Calculated properties

When Mg2Pt3Fe [P4/mmm] is calculated with HSE06 hybrid DFT, the computed band-gap energy is 0.00 eV. When Ta5BSn3 [P63/mcm] is calculated with rMS-RPBEl, the DOS near E_F (about ±0.4 eV) is 0.529 states/eV per atom. We ran r2SCAN meta-GGA on AlCr2TaC2 [P63/mmc] and found that its ΔH_f is -0.36 eV per atom. We ran r²SCAN+D4 on kyanite (Al2SiO5) [P-1] (-2.4% [100] uniaxial strain) and found that its directional harmonic mean hole mass ⟨1/m_h*⟩⁻¹ is 2.571 m₀. We ran vdW-DF on Mg2ZnHgSe4 [Cm] (+2% uniaxial strain along [100]) and found that its computed band-gap energy is 1.23 eV. When Zn6HgTe7 [R3m] is calculated with r2SCAN meta-GGA, the CBM effective mass is 0.09 m₀. When Ta5Hf3N8 [Amm2] is calculated with r2SCAN meta-GGA, the V/N is 10.9 Å3/atom. When ZrAgNO [P4/mmm] (at a pressure of 2.5 GPa) is calculated with revTPSS, the DOS near E_F (about ±0.2 eV) is 0.228 states/eV per atom and the ⟨v_F⟩ is 6.319 10⁵ m/s. We ran HSE06 hybrid DFT on Ni2AgSbTe4 [I-42m] (remark: doubtful: it relaxed to a cell whose proportions differ from the given one's by over 8%) and found that its ΔH_f is -0.05 eV per atom. We ran HSE06 hybrid DFT on Au4Ge [I-42m] (in the Au4Si lattice) and found that its DOS near E_F (about ±0.2 eV) is 0.092 states/eV per atom. When Cd2Ca6N [Fm-3m] is calculated with r2SCAN meta-GGA, the unit-cell parameter a is 10.10 Å, the mass density is 3.091 g/cm3, the avg. NN distance r_NN is 2.661 Å, the min. Ca–1NN distance is 2.401 Å and the longest Ca–X distance (X = first-shell neighbor) is 2.401 Å. We ran HSE06 hybrid DFT on GaAu2Zn [P63/mmc] (at a pressure of 10 GPa) and found that its computed band-gap energy is 0.00 eV. We ran vdW-DF2 on ZnS2O7 [P-1] and found that its computed band-gap energy is 4.67 eV. When Co2La3N6 [I4/mmm] is calculated with DFT (PBEsol), the magnetic moment per atom is 0.17 μ_B/atom. When C14H16Sb2S6 [P-1] (at a pressure of 4 GPa) is calculated with PBEsol+D3(BJ), the computed band-gap energy is 0.36 eV. When PtRh3Al [Imm2] is calculated with SevenNet-l3i5 (machine-learned potential) (remark: doubtful: it relaxed to a cell whose proportions differ from the given one's by over 8%), the bulk elastic modulus is 217 GPa.